{"formula": "silicon(IV) oxide (SiO2)", "case": "primary Si recoil, α-quartz structure, bonded to 4 O, 180-atom cell at 0 K, kicked about 3° off the line of one of its bonds, towards that neighbour, 3° from pointing at a bonded neighbour, 109° from the c axis, on a line that passes 0.1 Å from the O atom 1.6 Å ahead, one trajectory after a recoil of 29.7 eV", "xc": "r²SCAN molecular dynamics", "PE at 3.94 fs, referenced to the perfect lattice [eV]": 11.97, "PE at 5.61 fs, referenced to the perfect lattice [eV]": 13.44, "PE at 7.39 fs, referenced to the perfect lattice [eV]": 10.46, "PE at 11.34 fs, referenced to the perfect lattice [eV]": 11.15, "PE at 16.8 fs, referenced to the perfect lattice [eV]": 12.35, "PE at 24.62 fs, referenced to the perfect lattice [eV]": 15.66}
{"formula": "wurtzite AlN", "sg": "P63mc", "case": "interstitial H, charge 0, spin 1/2, about C3v symmetry, nucleus: N with 4 Al at 1.88 to 1.90 Å, 2.33 Å from the atom with the most spin, mean of 3 alike", "xc": "r²SCAN on HSE06 geometries", "remark": "this charge is never the stable one", "¹⁴N quadrupole coupling constant e²qQ/h [MHz]": -0.03, "net spin within the atom's Voronoi cell [electrons]": 0.054}
{"formula": "dissociative electron capture by gaseous Rh(O)H to give RhO⁻ and atomic hydrogen", "xc": "B2GP-PLYP-D3(BJ)//ωB97X-D3(BJ)", "remark": "not checked against measurements", "0 K thermochemical threshold energy [eV]": 1.03}
{"formula": "indium gallium zinc oxide (InGaZnO4)", "sg": "P2/m", "case": "Ag_i, with its cations ordered, in the lowest form on its migration path", "xc": "r2SCAN meta-GGA", "remark": "a rival form or path lies close; not checked against measurements", "minimum principal component of the elastic dipole tensor, charge state +1, Fermi level at the valence band maximum (positive for expansion) [eV]": 18.3, "second-largest principal value of the elastic dipole tensor Pij at q = +1 with the Fermi level at the valence band edge (positive sign for expansion) [eV]": 19.4, "largest principal value of the elastic dipole tensor in charge state +1 with the Fermi level at the VBM (positive for lattice expansion) [eV]": 32.1}